First-principles data

Q: What does RPBE on rescaled rev-vdW-DF2 geometries give for Al substituting for one Nb atom at a depth of 1.2 Å in Si-terminated NbSi2(10-12) (remark: the same calculation in rev-vdW-DF2 missed its lab check on pure metals)?
A: The E_sub (Al replacing Nb, solid Al and Nb as references) is 1.57 eV and the segregation energy relative to the equivalent site 4.1 Å below the surface (negative if this site is favored) is -1.44 eV.

Task: estimate the CCSD(T)//ωB97X-D3(BJ) result for the gas-phase dissociative electron attachment e⁻ + SiMe(OMe)3 → Si(OMe)3⁻ + CH3 (remark: not checked against measurements).
Answer: thermochemical threshold at 0 K 2.72 eV

Task: estimate the PBE0-D3(BJ)//ωB97X-D3(BJ) result for the gas-phase dissociative electron attachment e⁻ + Hguan → CH3CHNHC(N(CH3)2)NCH(CH3)2 + CH3⁻ (parent molecule: N,N'-diisopropyl-N'',N''-dimethylguanidine) (remark: not checked against measurements).
Answer: thermochemical threshold at 0 K 3.41 eV

Task: estimate the LAK on r²SCAN geometries result for an O atom (bonded to 2 In and 1 Ga at 1.88 to 2.16 Å) in amorphous InGaZnO4 of low density (5.53 g/cm³) (defect-free, quenched sample 8) (remark: such values missed their lab check; a learned potential made the glass).
Answer: ¹⁷O C_Q 6.53 MHz

Q: What does PBEsol ΔSCF on r²SCAN+rVV10 geometries give for an O atom (in CO; bonded to C) of reacted Fe(CO)5 (split into C4FeO4 (on Cu) and CO (on Cu)) on clean (111) surface of copper (coverage 1.14 × 10¹⁴ cm⁻²) (remark: not checked against measurements; other products may be lower)?
A: The shift in oxygen 1s binding energy, referred to the vacuum level by adding the adsorbate-free surface's work function, from the average for nonequivalent C-bonded O atoms in Fe(CO)5 vapor is -3.71 eV.

Task: estimate the scalar-relativistic MP2 result for a single gas-phase pair of neutral O and Sb atoms (lowest state found, referenced to the free atoms) (remark: not checked against measurements).
Answer: E_int at R = 0.2 Å 7607.1 eV, E_int at R = 0.25 Å 4693.5 eV, E_int at R = 0.3 Å 3082.4 eV, E_int at R = 0.35 Å 2142.5 eV, E_int at R = 0.4 Å 1548.4 eV and E_int at R = 0.45 Å 1134.0 eV

Task: estimate the r²SCAN+rVV10 on rescaled PBEsol geometries result for cleavage through a sheet of interstitial H in the (0001) plane of Co (P63/mmc) (9.56 H per nm² or 1 per 2 primitive cells of the plane, neutral cell, cut between atomic planes 1.98 Å apart) (remark: not checked against measurements).
Answer: rigid ΔW_sep per H atom (doped minus pure crystal) -0.62 eV, maximum traction under rigid separation (estimated at the PBEsol peak-traction opening) 31.7 GPa and peak traction change Δσ_max/σ_max,0 relative to the pure crystal (estimated at the PBEsol peak opening) -13.9 %

Task: estimate the r²SCAN+rVV10 result for the reaction C4H12NOSi* + H2 → C4H13NOSi + H* at a full inhibitor layer of bis(dimethylamino)dimethylsilane (bound by SiMe2(NMe2)2 + H* → SiC4H12N* + C2H7N; 2.0 per nm²) on OH-terminated amorphous TiO2 (4.1 OH nm⁻²) (1.46 nm² of surface per supercell) (remark: one patch of a glass that a learned potential made).
Answer: ZPE correction to the transition-state energy, relative to the separated reactants 0.11 eV

Task: estimate the ωB97M-V//ωB97X-D3(BJ) result for gaseous Co(O)H2 (name: dihydridooxocobalt) (remark: not checked against measurements; a species has a lower, rearranged form; the neutral has a lower form).
Answer: VIE 9.80 eV

Q: What does a collision-limit estimate on r²SCAN-D4//PBE0-D3(BJ) give for the gas-phase reaction SbMe2Cl → SbMe2 + Cl (remark: not checked against measurements)?
A: The log10 of the upper limit to the high-pressure-limit rate constant (s⁻¹) at 200 °C is -21.8, the log10 of the upper limit to the high-pressure-limit rate constant (s⁻¹) at 300 °C is -15.1 and the log10 of the upper limit to the high-pressure-limit rate constant (s⁻¹) at 400 °C is -10.5.

Q: What does PBE0-D3(BJ)/SMD//B3LYP-D4 give for the wet-etch step in which aqueous OH⁻ breaks the Si-Ge bond of the SiGe cluster model Si(GeH3)(OH)2-GeH3 (extra explicit waters: 3, etchant: 1 M, mechanism: associative) (remark: this method missed its lab check; ωB97M-V's barriers for Ge and SiGe are far above those from measured etch rates)?
A: The ΔG‡ at 25 °C (maximum rise in G from the reactants or any prior minimum) is 56.4 kJ mol⁻¹ and the log10 of the Eyring rate constant per bond (s⁻¹) at 25 °C and 1 M etchant is 2.9.

Q: What does HSE06 on r²SCAN geometries give for an O atom (bonded to 1 In and 2 Ga; 3.25 Å from the defect) at an O vacancy (charge +2; the missing O was bonded to 1 In and 2 Ga; nearest metals Ga at 1.7 Å, Ga at 1.9 Å, In at 2.2 Å, In at 3.2 Å and Ga at 3.5 Å) in amorphous indium gallium oxide with an atomic In:Ga ratio of 1:2 (remark: such values missed their lab check; a learned potential made the glass)?
A: The ¹⁷O C_Q is 6.51 MHz.

Q: What does harmonic transition-state theory on optB88-vdW//rev-vdW-DF2 give for Al(CH3)3Cl(ads) → Al(CH3)3(ads) + Cl(ads) on the W(110) surface (remark: the same calculation in rev-vdW-DF2 missed its lab check on barriers; a bond is so stretched that an adsorbate may be little more than its pieces; the barrier may be far too high, as the path may not begin at the reactant's lowest pose; further bonds break past the saddle)?
A: The log10(k_f/s⁻¹) at 200 °C is 0.8, the log10(k_f/s⁻¹) at 300 °C is 3.2 and the log10(k_f/s⁻¹) at 400 °C is 4.8.

Q: What does r²SCAN on HSE06 geometries give for F substituting for O (F_O) in ferroelectric orthorhombic HfO2 (charge 0, spin 1/2, on the O site with 3 Hf at a mean 2.10 Å, about C1 symmetry, nucleus: Hf with 7 O at 2.03 to 2.27 Å, 5.77 Å from the atom with the most spin) (remark: hardly checked against measurements for such a metal; this charge is never the stable one; the electron may be partly the host's own; the orbital term is left out, and may be large; the isotropic part lacks core polarization)?
A: The ¹⁷⁷Hf isotropic hyperfine parameter a_iso is 13.3 MHz and the b(¹⁷⁷Hf) in A∥ = a + 2b is 0.32 MHz.

Task: estimate the DFT (r2SCAN) result for hexagonal Ru (P63/mmc) ((0001)[1-100] shear at a constant hydrostatic pressure of 4 GPa, other stress components relaxed, stress and strain relative to the hydrostatic state).
Answer: Ru–Ru distance for the most elongated Ru–Ru neighbor pair under 0% shear strain 2.631 angstrom, Ru–Ru distance for the most elongated Ru–Ru neighbor pair under 1.4% shear strain 2.650 angstrom, Ru–Ru distance for the most elongated Ru–Ru neighbor pair under 3.5% shear strain 2.680 angstrom, Ru–Ru distance for the most elongated Ru–Ru neighbor pair under 7% shear strain 2.739 angstrom, Ru–Ru distance for the most elongated Ru–Ru neighbor pair under 10.5% shear strain 2.817 angstrom and Ru–Ru distance for the most elongated Ru–Ru neighbor pair under 12.2% shear strain 2.867 angstrom

Q: What does PBEsol ΔSCF on HSE06 geometries give for an Al atom (bonded to 4 O at 1.81 to 1.97 Å; 1.6 Å from the defect's centre; 2.0 Å into the amorphous Al2O3 from the interface) at an O vacancy (charge 0; 0.3 Å into the amorphous Al2O3 from the interface) in a stack of amorphous ZrO2 film on amorphous Al2O3 (remark: atoms' shifts narrowly missed their lab check; one small model of the interface; the frozen core made Al's shifts 12% off in test molecules)?
A: The Al 2p BE shift vs. the same atom without the defect is -0.62 eV, the initial-state component of the Al 2p CLS vs. the same atom in the defect-free cell is 0.08 eV and the final-state contribution to the Al 2p core-level shift relative to the same atom without the defect is -0.70 eV.

Q: What does DFT (r2SCAN) give for wurtzite Al0.67Sc0.33N with 8.33% Y on the cation sublattice ((0001) film, -1% epitaxial strain, one Al28Sc16Y4N48 SQS supercell, single-domain state) (remark: not checked against measurements)?
A: The C11 is 282 GPa, the C12 is 150 GPa, the C13 is 130 GPa, the C33 is 218 GPa and the C44 is 88 GPa.

Task: estimate the rev-vdW-DF2//r²SCAN+rVV10 result for the etch reaction ZnO(s) + 2 HCl(g) + 2 NMe3(g) → ZnCl2(NMe3)2(g) + H2O(g) of bulk ZnO (P63mc) (remark: only r2SCAN+rVV10 has a lab check's verdict).
Answer: overall reaction energy per atom removed -2.02 eV

Q: What does scalar-relativistic r²SCAN give for a single gas-phase pair of neutral Ar and Cr atoms (vs. E_cm, classical scattering on the repulsive part of V(r), lowest state found) (remark: not checked against measurements)?
A: The σ_m at 100 eV is 3.30 Å², the σ_m at 300 eV is 1.88 Å², the σ_m at 1000 eV is 0.943 Å² and the σ_m at 3000 eV is 0.435 Å².

Q: What does r²SCAN+rVV10//rev-vdW-DF2 give for the dissociation of Rh(CO)4* into Rh(CO)3* and CO* on the Rh(111) surface precovered with CO at 4.0 nm⁻² (slab area 1.01 × 10⁻¹⁴ cm² per cell) (remark: the same calculation in rev-vdW-DF2 missed its lab check on clean surfaces' barriers; a ligand is bound by another atom than usual; the slab's lower magnetic state isn't used)?
A: The activation barrier relative to the adsorbed reactant is 0.20 eV.

Task: estimate the LAK on r²SCAN geometries result for an In atom (with a share of the trapped electrons; neighbours O at 2.12, 2.15 and 2.16 Å; nearest metal In at 2.87 Å; 1.53 Å from the defect) at an O vacancy (charge 0; the missing O was bonded to 3 In; nearest metals In at 1.5 Å, In at 1.9 Å, In at 2.6 Å, In at 3.0 Å and In at 3.5 Å) in amorphous 10:1:1 indium-gallium-zinc oxide (remark: such values missed their lab check, which had only other elements; a learned potential made the glass).
Answer: quadrupole coupling constant C_Q of ¹¹⁵In -232 MHz and electric-field-gradient (EFG) asymmetry η 0.28

Task: estimate the ωB97M(2)//PBE0-D3(BJ) result for the gas-phase reaction SnH3(iBu) → SnH4 + Me2C=CH2 (remark: not checked against measurements).
Answer: reaction enthalpy ΔH_r at T = 298 K 87.9 kJ mol⁻¹

Task: estimate the r²SCAN (VASP) result for Al on Ge's site at the extrinsic stacking fault on (111) in Ge (Fd-3m) (charge -1, relative to its site in the bulk) (remark: not checked against measurements).
Answer: site energy ΔE in a cubic (ABC) stacking environment, 1.2 Å from the central plane of the planar defect 0.005 eV, site energy at 2.0 Å from the fault center (hexagonal stacking) 0.008 eV, site energy at 4.5 Å from the fault center (hexagonal stacking) 0.004 eV, site energy ΔE in a cubic (ABC) stacking environment, 5.3 Å from the central plane of the planar defect 0.005 eV and site energy ΔE in a cubic (ABC) stacking environment, 8.6 Å from the central plane of the planar defect 0.002 eV

Q: What does DFT (r2SCAN) give for a Ga atom (neighbours O at 1.81, 1.83, 1.88 and 1.91 Å; nearest metal Zn at 2.85 Å; 4.44 Å from the defect) at an O vacancy (charge +1; the missing O was bonded to 1 Ga and 3 Zn; nearest metals Zn at 1.4 Å, Ga at 1.6 Å, Ga at 3.2 Å, Zn at 3.2 Å and Ga at 3.6 Å) in amorphous 1:3:2 indium-gallium-zinc oxide (remark: not checked against measurements; a learned potential made the glass; this method's Ga and In couplings were 30 to 70% too small in two measured radicals; the isotropic part lacks core polarization; this form is never the stable one in HSE06)?
A: The ⁶⁹Ga isotropic hyperfine coupling constant is 26.6 MHz, the ⁶⁹Ga principal hyperfine coupling (smallest in magnitude) is 24.8 MHz, the principal value of A(⁶⁹Ga) with the second-largest magnitude is 25.4 MHz and the principal ⁶⁹Ga hyperfine coupling constant of largest magnitude is 29.4 MHz.